diamond cubic Si, interstitial Fe atom adjacent to substitutional In, charge +1, spin 2, about Cs symmetry, nucleus: Si with 4 Si at 2.35 to 2.40 Å and 1 Fe at 2.74 Å, 2.74 Å from the atom with the most spin, mean of 2 alike by DD-PBE0 on HSE06 geometries (remark: the isotropic part lacks core polarization) → isotropic hyperfine constant a(²⁹Si) -4.32 MHz, ²⁹Si dipolar hyperfine coupling T (A∥ = a_iso + 2T) -1.13 MHz